We ran HSE on an O vacancy with added H near the interface of amorphous HfO2 on amorphous In2O3 (0.0 Å into the amorphous HfO2 from interface 1) (remark: one site in one model; a lower structure may be missing; the passivant doesn't stay bonded at the defect; includes a wider rearrangement of the stack; its depth differs with its charge; not checked against measurements) and found that its binding energy versus interstitial H 5.4 Å into amorphous HfO2, positive if bound, p-type limit with EF at the a-In2O3 VBM is 0.59 eV and its Eb(H) referenced to H interstitial 5.4 Å inside a-HfO2, bound > 0, EF = EC of a-In2O3 is 0.59 eV.